Simulation summary

In migration along the fcc Ir Σ11 (113)[1-10] symmetric tilt GB by PBEsol (remark: the same calculation in r2SCAN missed its lab check) → segregation energy referenced to the solute's lowest-energy site in bulk Ir (negative values favor segregation) -0.49 eV
O diffusion along the coincidence interface of Ir(111) with O-terminated α-quartz SiO2(0001), coincidence-site match of 13:4 surface cells, θ = 13.9°, SiO2 strain -0.4%, -0.4% by RPBE (remark: the same calculation in r2SCAN missed its lab check; an idealized interface; metastable, as the host can rebuild around the defect) → segregation energy referenced to the solute's lowest-energy site in bulk Ir (negative values favor segregation) -2.82 eV